DFT results

Q: What does transition-state theory on ωB97M-V//r2SCAN+rVV10 give for bis(ethylcyclopentadienyl)ruthenium adsorbed on a full inhibitor layer of ethanol (bound by EtOH + OH* → C2H5O* + H2O; 4.5 per nm²) on hydroxylated monoclinic ZrO2 (-111) surface with a bridging OH density of 4.5 nm⁻² (lateral cell area: 1.33 nm²) (remark: not checked against measurements; with estimated vibrations)?
A: The Arrhenius activation energy of molecular desorption (250 °C) is 0.76 eV, the log10 of the rate constant of molecular desorption in s⁻¹ (150 °C) is 9.2, the log10 of the rate constant of molecular desorption in s⁻¹ (250 °C) is 10.9 and the log10 of the rate constant of molecular desorption in s⁻¹ (350 °C) is 12.1.